| Formula | System | Theory | Remark | Result |
|---|---|---|---|---|
| reaction 31 Ni(tmeda)Cl2(g) + 6 Si2Cl6(g) + 49 H2(g) → Ni31Si12(s) + 31 tmeda(g) + 98 HCl(g) | tmeda: tetramethylethylenediamine | optB88-vdW//rev-vdW-DF2 | this method missed its lab check, putting depositions too far uphill | electronic contribution to the reaction energy 34.99 eV; reaction free energy at 200 °C with each gas at 1 bar -4.87 eV; reaction free energy at 300 °C with each gas at 1 bar -12.49 eV; reaction free energy at 400 °C with each gas at 1 bar -20.04 eV |
| c-elemental silicon | substitutional antimony complexed with a nitrogen interstitial, total magnetization (μB): 0 for q = +2, 1 for q = +1 | DD-r²SCAN | such values missed their lab check | vertical PL energy, conduction band electron captured by the defect at q = +2 0.94 eV; E<sub>abs</sub> for hole photoemission to the valence band from q = +2 (vertical) 0.21 eV |
| bare monoclinic HfO2(-111) | surface Hf atom (bonded to 6 O, and to F of the adsorbate; 1.2 Å below the adsorbate-free surface's top heavy atom; one of 3 alike) beside reacted MoF6 (split into F5Mo (on Hf and O) and F (on Hf)), coverage 0.76 per nm² | r²SCAN on r²SCAN+rVV10 geometries | other products may be lower | initial-state Bader charge of Hf (no core hole) 2.66 e; Bader charge of Hf with the core hole (hole charge included) 2.82 e; CLS_max − CLS_min for Hf 4f7/2 over like atoms (initial state) 0.22 eV |
| polar orthorhombic (Pca21) Hf0.5Zr0.5O2 with Fe on 6.25% of the cation sites and compensating vacancies on 1.56% of the O sites | stress-free, one quasi-random Hf15Zr15Fe2O63 cell, single domain, axis 1 the long one and 3 along the polarization as counted from fluorite | PBEsol | not checked against measurements | elastic stiffness C<sub>44</sub> 74 GPa; elastic stiffness C<sub>55</sub> 71 GPa; elastic stiffness C<sub>66</sub> 110 GPa |
| MnP-type rhodium monosilicide | J ∥ [010] on (100), single crystal, Fuchs-Sondheimer-type diffuse surfaces with p = 0 | r²SCAN + a Boltzmann size-effect model | not checked against measurements; its bulk resistivity comes from a calculation that missed its lab check | resistivity of a 5 nm wide square wire at 295 K 39.5 μΩ·cm; resistivity of a 10 nm wide square wire at 295 K 31.2 μΩ·cm; resistivity of a 20 nm wide square wire at 295 K 27.3 μΩ·cm |
| the reaction CH3CH2C(O)CHCCC* + O* → CH3CHC(O)CHCCC* + OH* on Ir(211) | - | RPBE//rev-vdW-DF2 | not checked against measurements | ΔE of reaction with adsorbates at infinite separation 0.35 eV |
| gaseous [AlMe2F]2 | - | PBE0-D3(BJ) | - | electric dipole moment 0.00 D; orbital energy of the HOMO -7.71 eV; computed ΔE<sub>HOMO</sub>-LUMO 7.30 eV; zero point energy 391.6 kJ/mol; molar entropy under standard conditions of pressure, 298 K 476 J/(mol K); harmonic vibrational frequency of the most intense IR band 719 1/cm |
| bimolecular gas-phase exchange SiHCl<sub>3</sub> + SiH<sub>3</sub>N(CH<sub>3</sub>)<sub>2</sub> → SiHCl<sub>2</sub>N(CH<sub>3</sub>)<sub>2</sub> + SiH<sub>3</sub>Cl | - | ωB97X-D3(BJ) | - | singlet TS entropy relative to isolated reactants (T = 298 K, p = 1 bar) -198.4 J/(mol K); change in zero-point energy on going from the free reactants to the singlet transition state 10.1 kJ/mol |
| the gas-phase dissociation SiH3(OtBu) → SiH3 + OtBu | - | ωB97M-V//ωB97X-D3(BJ) | not checked against measurements | BDE at 0 K 4.76 eV |
| 2H-molybdenum(IV) selenide | substitutional titanium on the molybdenum site | DD-RSH-CAM | this method missed its lab check | lowest value of q among the stable charge states -2 e |
| additional O atom in a-Ir<sub>45</sub>Ta<sub>55</sub> | before zero-point correction, for one supercell, atom in its lowest-energy position 2.00 Å, 2.04 Å, 2.06 Å and 2.10 Å from four nearby Ta atoms | RPBE on rescaled r²SCAN geometries | not checked against measurements; a site's energy may be too low, if the glass itself settled; a learned potential made the glass | lowest site solution energy per atom referenced to gaseous O<sub>2</sub> in its triplet state -3.02 eV |
| cyclo[C(CH<sub>2</sub>CH<sub>3</sub>)(SiI<sub>3</sub>)CHCHCHCH] on Si-terminated IrSi(011) (axes b < a < c) | - | r²SCAN+rVV10//rev-vdW-DF2 | the same calculation in rev-vdW-DF2 missed its lab check | adsorbate binding energy (negative = attractive) -2.27 eV; formation energy with CH<sub>4</sub>(g), SiH<sub>4</sub>(g), HI(g) and H<sub>2</sub>(g) as reference species 3.60 eV |